| Formula | Case | Theory | Remark | Change in E_ads with respect to the pristine surface (positive = less strongly bound) [eV] |
|---|---|---|---|---|
| CO2 adsorbed on Ru(0001) with an O precoverage of 9.8 nm⁻² | 1.02 nm² cell | rev-vdW-DF2 | this method missed its lab check on clean surfaces; it binds differently on the clean surface | 0.29 |
| MoO2Br adsorbed on Mo(110) precovered with 10.7 O per nm² | 1.12 nm² cell | optB88-vdW//rev-vdW-DF2 | the same calculation in rev-vdW-DF2 missed its lab check on clean surfaces; the layer rearranges into a higher form than its reference, and a lower one may exist; an adsorbed state may be short-lived; the layer has a lower arrangement that the search missed | 1.70 |